Computed values

layered LiNbO₂ by DFT-HSE06 → theoretical minimum direct band gap 2.44 eV, theoretical fundamental gap including spin–orbit effects 2.38 eV, density 5.81 g/cc, formation energy with respect to competing phases -118 meV atom⁻¹